Calculated properties

r²SCAN with HSE06 band edges gives a substitutional W impurity at the vanadium site in Ba₃(VO)₂(PO₄)₄ in P1̄ (in equilibrium with the phases into which the crystal would decompose) (remark: further charges may be stable) a defect formation energy ΔHD,q (q = 0, EF = EV) of 0.11 eV.

r²SCAN+rVV10 with HSE06 band edges gives Ge on Sn's site in SnGe7Te8 in R3m (in the growth that favours it most) a defect formation energy ΔHD,q (q = 0, EF = EV) of -0.06 eV.

DFT-r2SCAN predicts that V₄CoAuC₂ in P6̄m2 has a magnitude of the Au quadrupole coupling constant of 228 MHz, a highest NQR transition frequency for Au of 114 MHz, a principal component of the electric field gradient at the carbon site of 0.07 ×10²¹ V/m² and a ηQ(C) of 0.11.

r²SCAN with HSE06 band edges gives a H interstitial defect in rhombohedral barium bismuth oxide in R3̄ (in the growth that favours it most) (remark: further charges may be stable) a defect formation energy ΔHD,q (q = +1, EF = EV) of 0.24 eV.